Calculated properties

Formula, Space group, Case, Method, Remark, Result, measured
HfSeH2, "Pmn2_1, no. 31", -1% uniaxial strain along [100], r2SCAN+SOC, -, mean atomic volume 11.9 Å³ per atom, -
Ca2NiRh, "Immm, no. 71", -, PET-OMat-S (machine-learned potential), -, maximum phonon frequency at Γ (simulation cell) 231.6 1/cm, -
AgInGeTe3S, "P1, no. 1", -, GGA-PBEsol, doubtful, hole effective mass (harmonic mean over directions) 0.243 m₀, -
Ti2Pt2Ni2InAl, "P-4m2, no. 115", -, r²SCAN, -, a-axis lattice constant 4.243 Å; lattice parameter c 6.515 Å; calculated density 10.55 g/cc; average nearest-neighbor distance ⟨d_NN⟩ 2.623 Å; smallest first-neighbour distance of aluminum 2.569 Å; distance from Al to its farthest first-shell neighbor 2.594 Å, -
SrCaO2, "P4/mmm, no. 123", -, r2SCAN+D3(BJ)-ATM, -, enthalpy of formation -3.11 eV per atom, -
Al2SSe2, Cc, -2% biaxial strain in the (010) plane, GGA-PBEsol, -, low-frequency dielectric constant 9.9, -
Ti6WMoC4, R3m, -, DFT-LDA, -, "near-Fermi-level density of states (DOS, window half-width ≈ 0.4 eV) 0.743 states/eV per atom", -
Ta4GaAlC2, "P-6m2, no. 187", -, WC, -, "near-Fermi-level density of states (DOS, window half-width ≈ 0.2 eV) 0.355 states/eV per atom", -
MgZn4SSe4, "I-4m2, no. 119", -1% uniaxial strain along [001], r²SCAN, -, strain energy E_s 0.339 meV per atom; uniaxial stress (tension positive) -0.472 GPa, -
SnPb2O4, P1, +1.5% biaxial strain in the (001) plane, DFT-LDA, -, "strain energy E_s 2.635 meV per atom; average in-plane normal stress (+ tensile, − compressive) 1.694 GPa", -
GaAl2N3, "P-3m1, no. 164", +2.4% shear strain between [0001] and [1-100], GGA-PBEsol, -, "lowest ω_opt(Γ) (< 0 if imaginary) 158.1 1/cm; average lattice thermal conductivity at 300 K 19.24 W/mK; κ_L (⊥ c, 300 K) 20.87 W/mK; κ_L,c(300 K) 15.98 W/mK; directionally averaged lattice thermal conductivity at 300 K without isotope scattering 19.36 W/mK", -
NaScTi2O6, "R3, no. 146", -, GGA-PBEsol, -, enthalpy of formation -3.07 eV per atom, -
Sc3In2GaN6, "P3m1, no. 156", -, GGA-PBEsol, -, c13 111.5 GPa; c33 165.9 GPa; c44 50.30 GPa; ν_VRH 0.347; longitudinal wave velocity of the polycrystalline aggregate 6.415 km/s; v_t (polycrystal) 3.102 km/s, -
BaIrF6, R-3m, -, DFT-LDA, -, B_0 96 GPa, -
IrRhAgGa, "F-43m, no. 216", -, RPA@r2SCAN, -, enthalpy of formation -0.02 eV per atom, -
Hf2PSe2, "R-3m, no. 166", -, r2SCAN+D3(BJ)-ATM, -, enthalpy of formation -1.51 eV per atom, -
Ta2ZrN3, "Ima2, no. 46", on the lattice of Ta2NbN3, HSE12s, -, "near-Fermi-level density of states (DOS, window half-width ≈ 0.4 eV) 0.193 states/eV per atom", -
Pb3In2O5Se, "P4/mmm, no. 123", -, SevenNet-0 (machine-learned potential), -, mean atomic volume 18.2 Å³ per atom, -
Ti3TaO, "Pm-3m, no. 221", -, N12, -, mean atomic volume 14.0 Å³ per atom, -
ScNbMoGa, "P4mm, no. 99", -, HISS, -, mean atomic volume 17.6 Å³ per atom, -
Ti2AlCu, "P4/mmm, no. 123", -, MACE-MPA-0 (machine-learned potential), -, mean atomic volume 15.1 Å³ per atom, -
VNbRh6, P4/mmm, -, r2SCAN+SOC, -, "near-Fermi-level density of states (DOS, window half-width ≈ 0.2 eV) 0.510 states/eV per atom", -
RbMoF6, "R-3, no. 148", -, r²SCAN, -, largest local spin magnetic moment μ_spin 0.613 μ_B, -
cuprite Cu2O, -, -, rSCAN, -, calculated direct band gap 0.764 eV, band gap = 2.1 eV (direct)